First-principles data

m-hafnium(IV) oxide, La-for-Hf substitution adjacent to a Cu interstitial, charge -2, atom: Cu with 3 O at 1.94 to 2.44 Å and 4 Hf at 2.56 to 2.80 Å, part of the defect by HSE06 ΔSCF on r²SCAN geometries (remark: such values missed their lab check, which had only other elements) → Cu 2p BE shift referenced to the copper-on-hafnium defect with charge -3 2.29 eV